Computed values

YTe<sub>2</sub>, (100) slab, ca. 11 Å thick, outermost tellurium exchanged for sulfur by LDA -> theoretical band-gap energy 0.00 eV
Hf<sub>2</sub>Zr<sub>2</sub>VN<sub>5</sub>(1 1 0) (C2/m, monoclinic), t<sub>film</sub> = 11.9 Å by HISS -> theoretical band-gap energy 0.00 eV